crystal; space group; system; functional; remark; formation energy [eV]
cubic V3Mn; No. 223; neutral Va_{Mn}, 32-site supercell, μ_V at the V-rich limit; HSE06; doubtful: it includes the strain energy of another functional's geometry; 2.36